DFT results

PBEsol gives Li4K4TeS3 [No. 107] a bulk modulus of 26 GPa.

PET-OMat-S (machine-learned potential) predicts that InB2P2As [No. 156] has a bulk modulus of 95 GPa.